First-principles data

When LiAgBe4 (F-43m, No. 216) is calculated with r2SCAN+rVV10, the formation energy from the elements is -0.04 eV/atom.
When Mn2ZnAs2 (P-4m2) is calculated with r2SCAN+rVV10, the formation energy from the elements is -0.32 eV/atom.
When Na3VPt4 (I-43m, No. 217) is calculated with PBE, the formation energy from the elements is 0.05 eV/atom.
When Mn2Fe2N (P4/mmm, No. 123) is calculated with r2SCAN, the formation energy from the elements is -0.19 eV/atom.
When Nb3Pd (Pm-3n, No. 223) is calculated with r2SCAN, the formation energy from the elements is -0.16 eV/atom.
When KBrCl2 (Pa-3, No. 205) is calculated with r2SCAN+rVV10, the formation energy from the elements is -1.26 eV/atom.
When CsCl-type TmCd (Pm-3m, No. 221) is calculated with r2SCAN, the formation energy from the elements is -0.38 eV/atom.
We ran r2SCAN on GeAs2Te4 (R-3m, No. 166) and found that its formation energy from the elements is 0.02 eV/atom.
We ran r2SCAN on HoCuGeCl6 (R3, No. 146) and found that its formation energy from the elements is -1.55 eV/atom.
We ran r2SCAN on LiFeAlSi (F-43m, No. 216) and found that its formation energy from the elements is -0.14 eV/atom.
We ran r2SCAN on Y2PdAg2 (I4/mmm, No. 139) and found that its formation energy from the elements is -0.52 eV/atom.
When BaC4O4 (I4/mcm) is calculated with r2SCAN, the formation energy from the elements is -1.27 eV/atom.